Simulation summary

Compound  Symmetry  System  Theory  Remark  Result  experiment
distorted-rutile niobium(IV) oxide  I41/a  V(O)⁰ (site 3 of 4), 48-atom cell  HSE06  -  theoretical largest energy gap near the Fermi level 1.188 eV; theoretical energy gap between occupied and unoccupied states 1.188 eV  undoped NbO2 (I41/a): band gap = 0.88 eV
MoSi2-type Au2Al  I4/mmm  Ga substituting for Al, 1 in 16  GGA-PBEsol  -  electronic density of states near the Fermi level (within about 0.4 eV) 0.250 states/eV per atom  -
Sc4IrCu2Zn  R-3m  -  r2SCAN+D3(BJ)-ATM  -  electronic density of states near the Fermi level (within about 0.2 eV) 0.631 states/eV per atom  -
InGaSe2  P3m1  sheet, 3 layers  r2SCAN+D3(BJ)  -  ⟨dNN⟩ 2.555 angstrom; vertical distance between the top and bottom atoms 21.64 angstrom; average spacing between adjacent layers 8.286 angstrom  -
breyite (monocalcium silicate)  P-1  Se(O) (site 1 of 9), 1 in 36  HSE06  doubtful: it includes the strain energy of another functional's geometry  substitution energy 4.87 eV  -
La4PoTe3  Pm-3m  -  PET-MAD-S 1.6 (machine-learned potential)  -  heat of formation -1.74 eV per atom  -
CrSi2-type tantalum digermanide  -  -  TASK  -  electronic density of states near the Fermi level (within about 0.4 eV) 0.278 states/eV per atom  -
Z-phase NbCrN  -  -  AM05  -  electronic density of states near the Fermi level (within about 0.4 eV) 0.403 states/eV per atom  -
Mo4S5Se3  P3m1  Se(S)⁰ (site 1 of 5), 36-atom cell, from the pure elements  rev-vdW-DF2  -  defect formation energy 0.51 eV  -
B2NP  P-4m2  (1 0 0) slab, 4.3 Å film  PBEsol+D3(BJ)  doubtful: it includes the strain energy of another functional's geometry  surface energy per unit area 2.39 J/m^2  -
ZrIrCu  Cmcm  -  MACE-MPA-0 (machine-learned potential)  without LO-TO splitting  highest phonon wavenumber at q = 0 (without LO–TO splitting) 215 1/cm  -
Rh4Ni  I4/m  (1 0 1) slab, 9.4 Å film  HSEsol  -  electronic density of states near the Fermi level (within about 0.2 eV) 0.914 states/eV per atom  -
Ca6Sn2O  P-3m1  (10-10) slab, 11.9 Å film  GGA-PBEsol  -  ionization energy 3.57 eV  -
TiAu8  I4/mmm  Cu substituting for Au (next to 11 Au and 1 Ti), 1 in 24  HSE06  -  substitution energy -0.10 eV  -
Li2CoGeS4  Pc  Cu(Co), 1 in 4  PBEsol+DMFT  -  max. long-lived d moment (PM state) 2.765 Bohr magnetons; largest instantaneous d-shell magnetic moment 2.817 Bohr magnetons  -
NbSn2Te3SSe2  Cm  -  r²SCAN  doubtful: it includes the strain energy of another functional's geometry  mixing enthalpy with respect to C2/m NbSn2S4Se2 and C2/m NbSn2Te4Se2 -20.68 meV per atom  -
La2Pd4Ga3Si  C222  neutral Si-on-Ga antisite (4-fold site), 30-atom cell, from the pure elements  r²SCAN  -  defect formation energy -0.07 eV  -
TaW3S5Se3  Pm  neutral S vacancy (site 2 of 5), 24-atom cell, from the pure elements  SOGGA  doubtful: it includes the strain energy of another functional's geometry  defect formation energy 3.74 eV  -
NiAs-type cobaltous sulfide  P63/mmc  (10-10) slab, 5.7 Å film  HISS  doubtful: it includes the strain energy of another functional's geometry  surface energy per unit area 0.69 J/m^2  -
Sr4Zn3F14  P-62m  -  HSE06  -  theoretical band-gap energy 7.32 eV  -
CdI2-type hafnium(IV) telluride  -  Ca(Hf), 1 in 9  HSE06+D3(BJ)  -  substitution energy 0.46 eV  -
majindeite (Mg2Mo3O8)  -  Mn(Mg) (4-fold site), 1 in 4  AM05  -  total magnetic moment per cell 5.001 Bohr magnetons  -
K2BaTa3O9  P-3m1  W(Ta) (site 2 of 2), 1 in 6  LDA  doubtful: it includes the strain energy of another functional's geometry  substitution energy 2.61 eV  -
NbS2 (niobium(IV) sulfide)  R3m  -  rVV10  -  volume per atom 19.8 Å3/atom  -